First-principles data

BBe2CsF2O3 (R32, No. 155), Be_i⁰, 36-atom cell, from the pure elements; SevenNet-0 (machine-learned potential); E_f 2.64 eV